Computed values

Crystal & System & Theory & Remark & Result \\
\hline
gas-phase dissociative ionization e⁻ + SiEtCl2 → SiEtCl⁺ + Cl + 2 e⁻ & - & CCSD(T)//ωB97X-D3(BJ) & not checked against measurements & thermochemical threshold energy at 0 K 11.76 eV \\
InGaZnO$_{4}$ (amorphous) & Ga atom (neighbours O at 1.82, 1.84, 1.86 and 1.87 Å; nearest metal Zn at 2.98 Å; 1.94 Å from the defect) at an O vacancy (charge +2; the missing O was bonded to 1 In and 2 Ga; nearest metals Ga at 1.9 Å, Ga at 2.2 Å, In at 2.3 Å, Zn at 2.8 Å and Zn at 2.9 Å) & r²SCAN & not checked against measurements; a learned potential made the glass; without the cell's charged background, about 0.2 eV higher per unit of positive charge; with the core hole its sign may differ & initial-state Ga 1s binding-energy shift (relative to its element's mean in the defect-free film) 0.09 eV; initial-state Ga 1s binding-energy shift (relative to the same atom without the defect) 0.53 eV \\
Ir monomer at an A step (square microfacet) on Cu(111) & - & transition-state theory on PBEsol with r²SCAN+rVV10's prefactor & the same calculation in r2SCAN+rVV10 missed its lab check on barriers; the adatom is metastable, as it's lower once it enters or rearranges the surface & rate per path of hopping on the terrace (25 °C) 6.3e+09 s⁻¹; rate per path of hopping on the terrace (100 °C) 2e+10 s⁻¹; rate per path of hopping on the terrace (250 °C) 7.5e+10 s⁻¹ \\
the reaction SiHOC(CH3)(CHC(CH3)(O))* → acac* + SiH* on Mo(111) & acac: acetylacetonate & harmonic transition-state theory on rev-vdW-DF2 & this method missed its lab check on barriers; the barrier may be far too high, as the path may not begin at the reactant's lowest pose; no saddle, as the path falls straight to the products & log10 of the forward rate constant in s⁻¹ (200 °C) 9.1; log10 of the forward rate constant in s⁻¹ (300 °C) 9.8; log10 of the forward rate constant in s⁻¹ (400 °C) 10.3; log10 of the backward rate constant in s⁻¹ (300 °C, per site at unit coverages) 4.4 \\